Formula	Space group	Case	Theory	Remark	Equilibrium log₁₀[c_pair/(c_1 c_2)] in dilute solution at 100 °C (c_1 and c_2 for unpaired atoms, all concentrations per host atom)	Equilibrium log₁₀[c_pair/(c_1 c_2)] in dilute solution at 400 °C (c_1 and c_2 for unpaired atoms, all concentrations per host atom)
molybdenum	Im-3m, cubic	substitutional Si-Cl pair (both on Mo sites), supercell with 108 lattice sites	PBEsol on rescaled r2SCAN geometries	not checked against measurements; may not be converged with the k-mesh; only an order of magnitude, with no vibrational entropy	1.4	1.1